{"formula": "interstitial O in a non-crystalline In-Ga-Zn mixed oxide (In:Ga:Zn = 1:2:1 by moles of metal)", "case": "at a site where it rests at charge 0 as a peroxide ion, with O bonded to Zn at 2.08 Å, Ga at 2.17 Å, In at 2.22 Å, and O bonded to Ga at 2.12 Å, In at 2.18 Å, Fermi level at the conduction band minimum, against ½O2", "xc": "r²SCAN", "remark": "a learned potential made the glass; not checked against measurements, and a related check on crystals missed; one site in one model", "defect formation energy, q = 0 [eV]": 1.03, "defect formation energy, q = -2 [eV]": -1.19}
{"formula": "SiH2Br surface species on C54-TiSi2(131) with Si and Ti in the outermost layer (axis lengths a < b < c)", "xc": "rev-vdW-DF2", "remark": "this method missed its lab check", "formation energy relative to SiH4(g), HBr(g) and H2(g) [eV]": -2.51}
{"formula": "one F atom replacing one O atom in a-InGaZnO4", "case": "site mean, E_F set to the CBM, μ values = ½E(F2) and ½E(O2)", "xc": "HSE", "remark": "a learned potential made the glass; not checked against measurements; some sites trap no further electrons; some of its traps are shallow in r2SCAN, and may ionise in a larger cell", "defect formation energy, q = -1 [eV]": 0.75}
{"formula": "CH2N(CH)CHC adsorption on Ni-terminated δ-Ni2Si(100), axes ordered b < a < c", "xc": "rev-vdW-DF2", "remark": "this method missed its lab check", "formation energy relative to CH4(g), NH3(g) and H2(g) [eV]": 6.33}
{"formula": "AlBrI3(ads) on Al3Sc(111) with Al/Sc termination", "xc": "rev-vdW-DF2", "remark": "this method missed its lab check; some starts fell apart, so it may be short-lived", "ΔE_f [Al(s), HBr(g), HI(g), H2(g) reference] [eV]": -6.22}
{"formula": "Si-terminated TiSi(210) (lattice constants b < c < a) with adsorbed CH2C", "xc": "RPBE//rev-vdW-DF2", "remark": "the same calculation in rev-vdW-DF2 missed its lab check", "E_f (vs. CH4(g), H2(g)) [eV]": 2.93}
{"formula": "AlH adsorbed on Al/Co-terminated CoAl(110)", "xc": "r2SCAN+rVV10//rev-vdW-DF2", "remark": "the same calculation in rev-vdW-DF2 missed its lab check; the slab's lower magnetic state isn't used", "formation energy from bulk Al and gaseous H2 [eV]": -1.13}
{"formula": "interstitial H in the near-interface region of the Al2O3/Al0.25Ga0.75N(0001) system", "case": "3.8 Å into the amorphous Al2O3 from interface 1, the Ga face, (0001), of Al0.25Ga0.75N against Al2O3, bonded to 1 O at charge +1, bonded to 2 Al at charge -1, Fermi level at the VBM of Al0.25Ga0.75N, against H2 molecules", "xc": "HISS", "remark": "one site in one model; not checked against measurements", "formation energy (q = 0) [eV]": 2.39, "formation energy (q = -1) [eV]": 4.11}
{"formula": "CF2C(O)O adsorbed on Ru(0001)", "xc": "optB88-vdW//rev-vdW-DF2", "remark": "the same calculation in rev-vdW-DF2 missed its lab check", "ΔE_form (ref. H2O(g), CH4(g), HF(g), H2(g)) [eV]": 3.15}
{"formula": "Si-terminated hexagonal MoSi2(10-11) with adsorbed CH2OH", "xc": "RPBE//rev-vdW-DF2", "remark": "the same calculation in rev-vdW-DF2 missed its lab check; the surface itself rearranges", "formation energy relative to CH4(g), H2O(g) and H2(g) [eV]": 1.59}
{"formula": "Mo(110) with adsorbed CHCHCC", "xc": "rev-vdW-DF2", "remark": "this method missed its lab check", "E_f (vs. CH4(g), H2(g)) [eV]": 3.07}
{"formula": "N on O's site in amorphous In-Ga-Zn oxide (In:Ga:Zn = 2:1:1)", "case": "at an O site originally bonded to Ga at 1.86 Å, Ga at 1.90 Å, In at 2.05 Å, Fermi level at the conduction band minimum, against ½N2 and ½O2", "xc": "r²SCAN", "remark": "a learned potential made the glass; not checked against measurements, and a related check on crystals missed; a single hole may be bound too weakly; one site in one model", "defect formation energy, q = 0 [eV]": 4.32}
{"formula": "O_i defect in amorphous In-Zn oxide, cation ratio In:Zn = 2:1", "case": "at a site where it rests at charge 0 as a peroxide ion, with O bonded to In at 2.07 Å, In at 2.37 Å, and O bonded to Zn at 2.02 Å, In at 2.26 Å, In at 2.28 Å, Fermi level at the conduction band minimum, against ½O2", "xc": "HSE06 (relaxed in HSE06)", "remark": "a learned potential made the glass; not checked against measurements, and a related check on crystals missed; one site in one model", "defect formation energy, q = 0 [eV]": 1.03}
{"formula": "N on O's site in amorphous In-Ga-Zn oxide (In:Ga:Zn = 1:4:1)", "case": "at an O site originally bonded to Ga at 1.83 Å, Ga at 1.92 Å, Ga at 2.15 Å, Fermi level at the conduction band minimum, against ½N2 and ½O2", "xc": "r²SCAN", "remark": "a learned potential made the glass; not checked against measurements, and a related check on crystals missed; a single hole may be bound too weakly; one site in one model", "defect formation energy, q = 0 [eV]": 4.58}
{"formula": "atomic H adsorbed on Ir(211) precovered with 5.5 H per nm²", "case": "1.82 nm² cell", "xc": "r2SCAN+rVV10//rev-vdW-DF2", "remark": "the same calculation in rev-vdW-DF2 missed its lab check on clean surfaces", "energy of formation from H2(g) [eV]": -0.58}
{"formula": "Rh(C2H5)(CO)2(ads) on RhAl(110) with Al/Rh termination", "xc": "r2SCAN+rVV10//rev-vdW-DF2", "remark": "the same calculation in rev-vdW-DF2 missed its lab check", "ΔE_f [Rh(s), CH4(g), H2O(g), H2(g) reference] [eV]": 4.19}